DFT results

diamond cubic silicon, Sn_Si-C_i pair, charge +1, spin 1/2, about Cs symmetry, nucleus: Si with 4 Si at 2.31 to 2.36 Å, 3.39 Å from the atom with the most spin, mean of 2 alike | HSE06 hybrid DFT (remark: sensitive to the k-mesh) | local spin population from Voronoi analysis 0.040 electrons | integrated s spin density inside the atomic PAW sphere 0.004 electrons | integrated p spin density inside the atomic PAW sphere 0.017 electrons | integrated d spin density inside the atomic PAW sphere 0.001 electrons